First-principles data

hydroxylated (0001) slab of hexagonal La2O3 bearing 10.0 OH per square nanometer of surface, reaction OH* + MeOH → OMe* + H2O (surface group's replacement), in-plane supercell area 1.20 nm² by r²SCAN+rVV10 => ZPE shift of the initial-state adsorption energy (before reaction) 0.05 eV, ΔZPE of reaction (separated reactants → separated products) -0.07 eV